With r2SCAN, we obtain for HfPd3 in R-3m a DOS at the Fermi level of 0.27 per eV per atom.
Calculations on WMo<sub>4</sub> in C2/m with r2SCAN yield a DOS at the Fermi level of 0.52 per eV per atom.
Calculations on La6Ir2PtN in P21/c with r2SCAN yield a DOS at the Fermi level of 0.80 per eV per atom.
With r2SCAN, we obtain for UPtGa5 in P4/mmm a DOS at the Fermi level of 0.41 per eV per atom.
Calculations on Cr<sub>4</sub>ZnGeN<sub>2</sub> in P-6m2 with r2SCAN yield a DOS at the Fermi level of 0.54 per eV per atom.
With r2SCAN, we obtain for Y<sub>10</sub>Ge<sub>3</sub>Te<sub>3</sub> in P-62m a DOS at the Fermi level of 0.54 per eV per atom.
Calculations on Sn<sub>6</sub>AsTe<sub>3</sub>Se<sub>2</sub> in C2/m with r2SCAN+rVV10 yield a DOS at the Fermi level of 0.32 per eV per atom.
With r2SCAN, we obtain for LaCuGa4 in Cmcm a DOS at the Fermi level of 0.33 per eV per atom.
With r2SCAN, we obtain for Ag<sub>2</sub>As<sub>3</sub>Se<sub>6</sub> in C2/m a DOS at the Fermi level of 0.36 per eV per atom.
With r2SCAN+U, we obtain for Sr<sub>3</sub>CoMn<sub>2</sub>O<sub>9</sub> in C2/m a DOS at the Fermi level of 0.25 per eV per atom.
Calculations on LaAcCuSe<sub>4</sub> in P2<sub>1</sub>/m with r2SCAN+rVV10 yield a DOS at the Fermi level of 0.078 per eV per atom.
With r2SCAN, we obtain for Mg<sub>8</sub>GaSn<sub>2</sub> in C2/m a DOS at the Fermi level of 0.35 per eV per atom.
With r2SCAN, we obtain for MnAu<sub>2</sub> in Pnma a DOS at the Fermi level of 0.36 per eV per atom.
With r2SCAN, we obtain for FeRh<sub>2</sub>Ir<sub>2</sub> in Immm a DOS at the Fermi level of 0.97 per eV per atom.
With r2SCAN, we obtain for Sr<sub>2</sub>Mg<sub>3</sub>Cu<sub>2</sub> in C2/m a DOS at the Fermi level of 0.49 per eV per atom.
Calculations on Ca<sub>3</sub>AgO<sub>4</sub> in Pm-3m with r2SCAN yield a DOS at the Fermi level of 0.16 per eV per atom.